At the r2SCAN+rVV10 level, Fe adatom on free-standing 1H-WSe₂ monolayer with a WSe_6 vacancy, one W removed with all six nearest Se (remark: this method missed its lab check; the empty opening is metastable) shows a binding energy (at its deepest site, against the free atom, positive if bound) of 5.38 eV, an energy relative to bulk Fe (at its deepest site) of -0.50 eV and an energy relative to an adatom on the pristine sheet (at its deepest site) of -4.10 eV.

According to HSE06, Moᵢ in CaF₂ [Fm3̄m] (remark: this charge state isn't settled) has a distance from the Mo atom to its nearest neighbour, F (charge +5) of 1.96 Å, a distance from the Mo atom to its nearest neighbour, F (charge +4) of 2.04 Å, a distance from the Mo atom to its nearest neighbour, F (charge +3) of 2.12 Å, a distance from the Mo atom to its nearest neighbour, F (charge +2) of 2.20 Å, a distance from the Mo atom to its nearest neighbour, F (charge +1) of 2.23 Å and a distance from the Mo atom to its nearest neighbour, F (charge 0) of 2.28 Å.